First-principles data

* BaScAuS3 (P21/m, No. 11), (010) surface plane, 5.9 Å thin film: HSE E_surf 0.61 J m⁻²
* CaFeIrP2 (I-4m2, No. 119), (100) surface plane, 7.8 Å thin film: r²SCAN (remark: doubtful: the cells may differ in a second way, such as a distortion that only some of them made, so their differences needn't come from the stated change) E_surf 1.45 J m⁻²
* MnAlSi (P4/nmm), (001) surface, 22.8 Å film: r²SCAN (remark: doubtful) E_surf 1.66 J m⁻²
* MnFe2F8 (I-42m, No. 121), (101) surface plane, 8.7 Å thin film: WC (remark: not the ground state; doubtful: it includes the strain energy of another functional's geometry) E_surf 0.43 J m⁻²
* HfTe (P-6m2), (11-20) surface, 9.2 Å film: HSE (remark: doubtful: it includes the strain energy of another functional's geometry) E_surf 1.15 J m⁻²
* TaNi5 (Cmmm), (100) surface, 5.4 Å film: PET-OMat-S (machine-learned potential) E_surf 2.49 J m⁻²
* V5Ru2Fe (I4/mmm, No. 139), (100) surface plane, 6.2 Å thin film: HISS (remark: doubtful: it includes the strain energy of another functional's geometry) E_surf 3.40 J m⁻²
* InGaNSb (Pmn21, No. 31), (100) surface plane, 9.6 Å thin film: GAM (remark: doubtful: it includes the strain energy of another functional's geometry) E_surf 0.10 J m⁻²
* ScZnIn2 (Cmcm, No. 63), (001) surface plane, 9.9 Å thin film: r²SCAN E_surf 0.85 J m⁻²
* Fe5Ir (P4/mmm, No. 123), (101) surface plane, 10.7 Å thin film: GGA-PBEsol E_surf 2.92 J m⁻²
* SnGeBi2Se5 (Cm, No. 8), (010) surface plane, 8.7 Å thin film: r²SCAN E_surf 0.23 J m⁻²
* YbAl2Si2 (P-3m1, No. 164), (11-20) surface plane, 8.3 Å thin film: GGA-PBEsol E_surf 1.20 J m⁻²
* ordered In0.25Al0.75As0.75Sb0.25 (Cm, No. 8), (010) surface plane, 8.3 Å thin film: mBEEF (remark: doubtful: it includes the strain energy of another functional's geometry) E_surf 0.66 J m⁻²
* BaIrIn2 (Cmcm, No. 63), (001) surface plane, 16.1 Å thin film: HSE03+SOC (remark: doubtful: it includes the strain energy of another functional's geometry) E_surf 0.77 J m⁻²
* Ta2Mo9 (P-1), (001) surface, 13.6 Å film: PET-MAD-S 1.6 (machine-learned potential) E_surf 3.42 J m⁻²
* D022 VAl3 (I4/mmm, No. 139), (100) surface plane, 3.7 Å thin film: r²SCAN (remark: doubtful: it includes the strain energy of another functional's geometry) E_surf 1.97 J m⁻²
* YScCu (P4/nmm), (101) surface, 11.1 Å film: HSE (remark: doubtful: it includes the strain energy of another functional's geometry) E_surf 1.30 J m⁻²
* Rh2In2Sn (P4/mbm, No. 127), (100) surface plane, 10.6 Å thin film: r²SCAN E_surf 1.23 J m⁻²
* Ta3Mo (P21/m), (001) surface, 11.0 Å film: HSE (remark: doubtful: it includes the strain energy of another functional's geometry) E_surf 3.02 J m⁻²
* GaAl2N2P (P3m1), (11-20) surface, 6.7 Å film: HSE (remark: doubtful: it includes the strain energy of another functional's geometry) E_surf 0.76 J m⁻²
* BaCaCdPAs (Cmc21, No. 36), (010) surface plane, 8.6 Å thin film: DFT-LDA (remark: doubtful: it includes the strain energy of another functional's geometry) E_surf 0.78 J m⁻²
* Sc6Sn2N (Fm-3m, No. 225), (111) surface plane, 20.5 Å thin film: HSE (remark: doubtful: it includes the strain energy of another functional's geometry) E_surf 1.11 J m⁻²
* RhAl3 (P63/mmc, No. 194), (11-20) surface plane, 4.3 Å thin film: r2SCAN+D3(BJ) E_surf 1.71 J m⁻²
* ZrNi2Ge3 (I4/mmm), (001) surface, 11.9 Å film: HSE (remark: doubtful: it includes the strain energy of another functional's geometry) E_surf 1.46 J m⁻²
* ordered AgGe0.5Si0.5S2 (Pmn21, No. 31), (110) surface plane, 10.3 Å thin film: LAK (remark: doubtful: it includes the strain energy of another functional's geometry) E_surf 0.18 J m⁻²
* MgScHfFe (P4mm, No. 99), (110) surface plane, 10.8 Å thin film: r²SCAN E_surf 1.43 J m⁻²
* CaPd4Ga2Al (R-3m, No. 166), (10-10) surface plane, 5.0 Å thin film: HSEsol (remark: doubtful: it includes the strain energy of another functional's geometry) E_surf 1.21 J m⁻²
* TaTi2SiC4 (P3m1, No. 156), (11-20) surface plane, 8.2 Å thin film: r²SCAN E_surf 1.98 J m⁻²
* Ag2SiSe3 (Cmc21, No. 36), (100) surface plane, 12.0 Å thin film: PET-OMAD-S (machine-learned potential) E_surf 0.11 J m⁻²
* LaCo2AsN (Cmcm, No. 63), (100) surface plane, 7.5 Å thin film: HSE (remark: doubtful: it includes the strain energy of another functional's geometry) E_surf 1.31 J m⁻²
* SrScSn (P4/nmm, No. 129), (100) surface plane, 9.5 Å thin film: r2SCAN+SOC (remark: doubtful: it includes the strain energy of another functional's geometry) E_surf 0.88 J m⁻²
* CaY2Te3 (Immm, No. 71), (010) surface plane, 9.2 Å thin film: PET-MAD-S 1.6 (machine-learned potential) E_surf 0.38 J m⁻²